Computed values

HSE06, with r²SCAN's spin-orbit correction run on mercury zinc telluride (HgZn2Te3) (space group Cc) finished: calculated bandgap of the photodiode absorber = 1.18 eV
HSE06, with r²SCAN's spin-orbit correction run on wurtz-stannite Cu2HgSiS4 finished: calculated bandgap of the photodiode absorber = 1.68 eV
HSE06, with r²SCAN's spin-orbit correction run on ordered Mg0.6Hg0.4Se (space group I-4m2) finished: calculated bandgap of the photodiode absorber = 1.37 eV
HSE06, with r²SCAN's spin-orbit correction run on Ag2ZnSiS4 (space group Pc) finished: calculated bandgap of the photodiode absorber = 2.95 eV
HSE06, with r²SCAN's spin-orbit correction run on β-Li2SnO3 finished: calculated bandgap of the photodiode absorber = 5.10 eV
HSE06, with r²SCAN's spin-orbit correction run on rubidium tungsten selenide (Rb2WSe4) (space group Pnma) finished: calculated bandgap of the photodiode absorber = 1.97 eV
HSE06, with r²SCAN's spin-orbit correction run on RhSnS (space group P21/c) finished: calculated bandgap of the photodiode absorber = 0.56 eV
HSE06, without spin-orbit coupling run on Al2Si2O7 (space group C2/c) finished: calculated bandgap of the photodiode absorber = 7.25 eV
HSE06, with r²SCAN's spin-orbit correction run on ilmenite-type MgSnO3 (space group R-3) finished: calculated bandgap of the photodiode absorber = 4.51 eV
HSE06, without spin-orbit coupling run on dysprosium aluminum sulfide (Dy9Al5S21) (space group R3) (remark: 4f levels left out) finished: calculated bandgap of the photodiode absorber = 3.31 eV
HSE06, with r²SCAN's spin-orbit correction run on calcium bismuth nitride (Ca3BiN) (space group P63/mmc) finished: calculated bandgap of the photodiode absorber = 0.96 eV
HSE06, without spin-orbit coupling run on magnesium vanadium oxide (Mg3V2O8) (space group Cmce) finished: calculated bandgap of the photodiode absorber = 4.96 eV